Computed values

formula; space group; case; method; optical constant n of the film at a wavelength of 248 nm; imaginary part of the film's refractive index at 248 nm
O'3-sodium nickel oxide; -; gap: G0W0, wavelength: 248, period: 100, width: 30, height: 150; r²SCAN+U with the gap of VASP's G0W0 from r²SCAN, with independent particles; 1.69; 1.23
Ba₂LaPt; P4/nmm; gap: HSE06, wavelength: 248, period: 100, width: 30, height: 150; r²SCAN, with independent particles; 1.07; 1.65
CuInTe2; I-42d; gap: own, wavelength: 248, period: 100, width: 30, height: 150; r²SCAN+rVV10, with independent particles; 2.26; 2.35
CdMn2O4; I41/amd; gap: G0W0, wavelength: 248, period: 100, width: 30, height: 150; r²SCAN with the gap of VASP's G0W0 from r²SCAN, with independent particles; 2.82; 0.64